DFT results

At the ωB97M-V//ωB97X-D3(BJ) level, gaseous ReOF (name: fluorooxorhenium) shows a weight of Re-centered 6s orbitals in the relaxed anion's excess-electron orbital of 68 %, a weight of Re-centered 5d orbitals in the relaxed anion's excess-electron orbital of 26 % and a r_rms (added-electron orbital, anion at its optimized geometry) of 1.8 Å.